Calculated properties

Formula & Symmetry & Functional & Bulk elastic modulus [GPa] \\
\hline
orthorhombic BrCl$_{3}$Cs$_{2}$Mg & Immm & GGA-PBEsol & 20 \\